DFT results

Formula  Symmetry  Case  Functional  Remark  Net spin moment of the cell [μB]  Largest spin moment on one atom [μB]
Al₂BiLaO₆  R32, No. 155  Pb substituting for Bi (PbBi), substituted fraction x = 1/4  HLE17  -  1.004  0.184
La₂SrS₂F₄  I4/mmm, No. 139  Ba substituting for La (BaLa), substituted fraction x = 1/10  HSE06  doubtful  0.000  0.000